First-principles data

defect chalcopyrite mercury indium selenide; r2SCAN+rVV10; magnetic moment 0.00 μB/atom
tetragonal ScInS3 (space group I4_1/amd, No. 141); an optimally tuned hybrid (PBE-based, with a spin-orbit correction); calculated energy difference ΔEg between the smallest direct and fundamental band gaps using the optimally tuned (OT) hybrid 0.00 eV